When the orthorhombic palladium disulfide (010) surface (film thickness 5.6 Å) is calculated with r2SCAN+rVV10, the surface formation energy is 0.60 J/m^2. We ran PBEsol on the cubic Ag-Co-Sn compound Ag2CoSn (110) surface (F-43m) (film thickness 9.0 Å) and found that its surface formation energy is 0.99 J/m^2. We ran PBE on the tetragonal rubidium thallium oxide RbTlO (100) surface (P4/nmm) (film thickness 10.2 Å) (remark: doubtful: it includes the strain energy of another functional's geometry) and found that its surface formation energy is 0.16 J/m^2. We ran PBE on the tetragonal Ir-Cu compound Ir2Cu (101) surface (I4/mcm) (film thickness 8.8 Å) (remark: doubtful: it includes the strain energy of another functional's geometry) and found that its surface formation energy is 1.09 J/m^2. We ran PET-OMat-S (machine-learned potential) on the (110) surface of HfSiO4 (I41/amd) (6.9 Å film) and found that its surface formation energy is 1.22 J/m^2. We ran PBE on the rhombohedral Pb2CGe (11-20) surface (R3m) (film thickness 4.1 Å) and found that its surface formation energy is 0.37 J/m^2. When the tetragonal Li-Sc compound LiSc (100) surface (P4/nmm) (film thickness 9.6 Å) is calculated with r²SCAN (remark: doubtful: it includes the strain energy of another functional's geometry), the surface formation energy is 0.94 J/m^2. We ran PBE on the rhombohedral gallium aluminum oxide GaAlO3 (0001) surface (R-3) (film thickness 13.3 Å) (remark: doubtful: it includes the strain energy of another functional's geometry) and found that its surface formation energy is 1.29 J/m^2. We ran PET-MAD-S 1.6 (machine-learned potential) on a (11-20)-oriented surface of hexagonal Tl (elemental thallium) (P63/mmc) (film thickness 5.2 Å) and found that its surface formation energy is 0.41 J/m^2. Experiment gives Tl (phase not stated) a mean surface energy of 0.562 J/m² (545 K, in vacuum or argon). When the (10-10) surface of wurtzite BeO (P63mc) (4.7 Å film) is calculated with LDA (remark: doubtful: it includes the strain energy of another functional's geometry), the surface formation energy is 2.31 J/m^2. When the (100) surface of LaZnSbO (P4/nmm) (6.3 Å film) is calculated with optB88-vdW (remark: doubtful: it includes the strain energy of another functional's geometry), the surface formation energy is 0.96 J/m^2. When the rutile germanium oxide (100) surface (film thickness 20.1 Å) is calculated with LDA, the surface formation energy is 1.34 J/m^2. When the (0001) surface of layered hexagonal AlN (P63/mmc) (10.5 Å film) is calculated with PBEsol, the surface formation energy is 1.02 J/m^2. We ran revPBE on the (10-10) surface of WCu5 (P6322) (7.8 Å film) (remark: doubtful: it includes the strain energy of another functional's geometry) and found that its surface formation energy is 2.17 J/m^2. We ran rigid-ion Morse (force field) on a (111)-oriented surface of cubic Li2O (dilithium oxide) (Fm-3m) (film thickness 21.4 Å) and found that its surface formation energy is 0.65 J/m^2. When the orthorhombic hafnium tungsten oxide HfWO4 (010) surface (Cmmm) (film thickness 10.5 Å) is calculated with PBE, the surface formation energy is 0.87 J/m^2.